Computed values

Q: What does ωB97M-V//r2SCAN+rVV10 give for HBr adsorbed on Ge(100)-(2×1) with one SH and one H per dimer, all SH on the same side of the row (molecular adsorption, coverage 0.78 nm⁻²) (remark: not checked against measurements)?
A: The adsorption energy (negative if bound) is -0.22 eV.

Task: estimate the RPBE//rev-vdW-DF2 result for AlI$_{3}$ on Al/Sc-terminated Al$_{3}$Sc(111) with preadsorbed acac (2.5 nm⁻²) (2.03 nm² cell, acac: acetylacetonate) (remark: the same calculation in rev-vdW-DF2 missed its lab check on clean surfaces; the layer rearranges into a higher form than its reference, and a lower one may exist; an adsorbed state may be short-lived).
Answer: adsorption energy E$_{ads}$ (negative = bound) 1.01 eV

Q: What does rev-vdW-DF2//r2SCAN+rVV10 give for MeOH adsorbed on α-quartz SiO2(0001) with 9.7 F per nm² (coverage 0.70 per nm², intact) (remark: not checked against measurements)?
A: The adsorption energy (negative if bound) is -0.37 eV.

Q: What does rev-vdW-DF2 give for CH$_{3}$CH$_{2}$I adsorbed on the Rh(111) surface precovered with 9.9 × 10^14 CO/cm² (lateral cell area: 1.01 nm²) (remark: this method missed its lab check on clean surfaces)?
A: The adsorption energy E$_{ads}$ (negative = bound) is -0.88 eV and the weakening of adsorption relative to the clean surface (positive if weaker) is 0.46 eV.